Q: What does r2SCAN and HSE06 give for CuFeS2 (copper iron disulfide) (I-42d)?
A: The frequency of the most intense IR-active phonon is 361 cm⁻¹, the intensity of the strongest IR band is 408 km/mol, the sum of IR intensities is 1312 km/mol and the wavenumber of the highest-lying longitudinal polar phonon is 400 cm⁻¹.

Q: What does r2SCAN meta-GGA give for ZrSn2 (Fddd)?
A: The phonon free energy at 50 K is 24 meV atom⁻¹, the phonon free energy at 100 K is 19 meV atom⁻¹, the phonon free energy at 200 K is -5 meV atom⁻¹, the phonon free energy at 298 K is -39 meV atom⁻¹, the phonon free energy at 600 K is -190 meV atom⁻¹ and the phonon free energy at 1000 K is -449 meV atom⁻¹.

Q: What does r2SCAN+rVV10 give for SiSe2 (silicon(IV) selenide) (P21/c)?
A: The average frequency weighted by the Si partial VDOS is 368 cm⁻¹ and the average frequency weighted by the Se partial VDOS is 145 cm⁻¹.

Q: What does r2SCAN meta-GGA give for the Si 2p core level of Lu2Si2O7 (C2/m) (reference: silicon, in space group 227)?
A: The binding energy with respect to the top of the valence band is 99.45 eV, the BE shift is 0.66 eV, the initial-state core-level shift is -1.58 eV and the final-state part of the XPS binding energy shift is 2.25 eV.

Task: estimate the HSE06 + spin-orbit coupling result for electrons as charge carriers in ordered Hg0.5Zn0.5Se (I-42d).
Answer: Seebeck coefficient S at T = 900 K and doping concentration 1e+18 cm⁻³ -327 μV K⁻¹ and Seebeck coefficient S at T = 900 K and doping concentration 1e+19 cm⁻³ -153 μV K⁻¹

Task: estimate the r2SCAN meta-GGA result for alpha-anhydrous cadmium sulfate (remark: signs depend on the cell's orientation).
Answer: piezoelectric coefficient d15 -12.0 pC/N, piezoelectric coefficient d24 -1.2 pC/N, piezoelectric coefficient d31 -20.9 pC/N, piezoelectric coefficient d32 16.7 pC/N and piezoelectric coefficient d33 21.6 pC/N

Q: What does r2SCAN+rVV10 give for RbTbZnTe3 (Cmcm) (T/K = 300)?
A: The median phonon mean free path for heat conduction is 15 nm, the median group velocity of heat-carrying phonons is 1.4 km/s and the median τ of heat-carrying phonons is 11 ps.

Task: estimate the HSE06 hybrid DFT result for the Ta 4f7/2 core level of M'-LuTaO4 (P2/c).
Answer: binding energy with respect to the top of the valence band 22.56 eV

Q: What does r2SCAN meta-GGA give for LiMgAlH6 (P321) (T/K = 300)?
A: The median phonon mean free path for heat conduction is 55 nm, the median group velocity of heat-carrying phonons is 4.5 km/s and the median τ of heat-carrying phonons is 11 ps.

Q: What does r2SCAN meta-GGA give for KScO2 (R-3m) (T/K = 600)?
A: The median phonon mean free path for heat conduction is 6.4 nm, the median group velocity of heat-carrying phonons is 4.0 km/s and the median τ of heat-carrying phonons is 1.8 ps.

Q: What does r2SCAN+rVV10 give for ordered Bi2Se1.5S1.5 (Pmc21) (T/K = 300)?
A: The third- to second-order force ratio F3/F2 in percent at classical thermal displacements is 19, the Γ_4ph as a percentage of Γ_total for heat-carrying phonons is 9 and the wave-like tunneling share of κL in percent is 18.

Task: estimate the r2SCAN meta-GGA result for HoPtSn (P-62m).
Answer: linear thermal expansion coefficient αa at room temperature 10.0 ppm/K, thermal expansion coefficient along the b axis at room temperature 10.0 ppm/K and linear thermal expansion coefficient along the c axis at room temperature 12.6 ppm/K